Calculations on the (101) surface of Sc3Ru2Co in P4/mmm (11.9 Å film) with HSE yield an electronic DOS in a window of about ±0.2 eV centered on the Fermi energy of 0.550 states/eV per atom.